DFT results

- CaHf4N6 (Cmcm): r2SCAN meta-GGA elastic constant (C11) 472 GPa, elastic constant (C12) 84.0 GPa, elastic constant (C13) 96.2 GPa, elastic constant (C22) 419 GPa, elastic constant (C23) 130 GPa, elastic constant (C33) 284 GPa
- ScPdPtAu (I-4m2): r2SCAN meta-GGA reflectance (450 nm) 47 %, reflectance (550 nm) 56 %, reflectance (633 nm) 59 %, reflectance (650 nm) 60 %
- NbI5Br (Cm): r2SCAN+rVV10 mean Bader charge (Nb) 1.80 e, mean Bader charge (I) -0.28 e, mean Bader charge (Br) -0.41 e
- Sc5Te3 (P63/mcm): r2SCAN meta-GGA (remark: metallic, and in good metals electrons carry most of the heat) bulk over shear modulus 2.42, longitudinal sound speed 4.56 km/s, transverse sound speed 2.35 km/s, mean sound speed 2.64 km/s, Debye temperature 277 K, minimum lattice thermal conductivity 0.64 W/(m K)
- ordered Sr2.5Ca2.5Mg (C2/m): r2SCAN meta-GGA volume 44.3 Å³ per atom
- NaEuP3O9 (P-1): HSE06 hybrid DFT calculated least direct gap 2.99 eV
- K2Zn5As4 (Cmcm): r2SCAN meta-GGA mean electron mass 0.17 electron masses
- Ca3Ga2Al4 (C2/m): r2SCAN meta-GGA nearest neighbours (Ga–Al) 2.56 Å, nearest neighbours (Ca–Al) 3.11 Å